First-principles data

formula  symmetry  theory  remark  magnetic moment [μB/atom]
Ir4Li5F  R-3m, No. 166  r²SCAN+rVV10  -  0.0
Be6SiO8  Pnma, No. 62  r2SCAN  -  0.0
Mg3HgTe4  P-43m  r²SCAN+rVV10  -  0.0
GdB3O6  P21/c  r2SCAN  -  0.0
Ti4Hg3PbO12  R-3, No. 148  r²SCAN+rVV10  -  0.0
lithium nickelate (LiNiO2)  P2_1/m, No. 11  r²SCAN+U  -  0.0
InHg  P4/mmm, No. 123  r²SCAN+rVV10  -  0.0
tetragonal barium titanium oxide  P4mm, No. 99  r2SCAN  -  0.0
ScAgBa2O4  P4/mmm, No. 123  r²SCAN+rVV10  -  0.0
MgSi11C11  P3m1, No. 156  PBEsol  -  0.0
Ni2BeGa  Fm-3m  r2SCAN  -  0.0
Tm3Ca2As3TeS  Cm, No. 8  r2SCAN  4f moments left out  0.0
GaHfNbO6  I-4  HSE06  -  0.0
AlGaOs  Fdd2, No. 43  r2SCAN  -  0.0
BeZnTe2  Pca2_1, No. 29  r2SCAN  -  0.0
Ge17Si3Se36S4  P222, No. 16  HSEsol  -  0.0